According to DFT (r2SCAN), TaRuPb₂O₆ [P4/mmm, tetragonal] (at a pressure of 10 GPa) has a net magnetization of 0.10 μB/atom.
At the DFT-PBEsol level, B2 CoFe shows a net magnetization of 2.21 μB/atom. As measured, it has a saturation moment per atom of 2.42 μB (ordered alloy).
At the DFT (r2SCAN) level, Pd₃Co₂Fe₂ [R3m, rhombohedral] shows a net magnetization of 1.54 μB/atom.
According to PBEsol+SOC, Ga₅OsU [P4/mmm, tetragonal] has a net magnetization of 0.00 μB/atom.
At the HISS level, cesium manganese bromide (CsMnBr₃) [P6₃/mmc, hexagonal] (remark: not the ground state) shows a net magnetization of 1.00 μB/atom.
At the MS1 level, Co₄Mn₃ [I4mm, tetragonal] shows a net magnetization of 2.56 μB/atom.
At the HLE17 level, Bi₂MnSr₃O₉ [P-3m1, trigonal] shows a net magnetization of 0.22 μB/atom.
At the PBEsol+SOC level, Co₇Rh [Fm-3m, cubic] shows a net magnetization of 1.54 μB/atom.
At the hybrid DFT (HSE06) level, anti-ThCr2Si2-type BiGd₂O₂ (sheared by +1.5% between the [100] and [001] axes) shows a net magnetization of 2.80 μB/atom.
According to DFT (r2SCAN), O [P42/mnm] (at 3 GPa) has a net magnetization of 1.00 μB/atom.
According to DFT (LDA), VTiHfTe₆ [P3m1, trigonal] has a net magnetization of 0.13 μB/atom.
According to PBEsol+SOC, URuIn5 [P4/mmm] (remark: not the ground state) has a net magnetization of 0.27 μB/atom.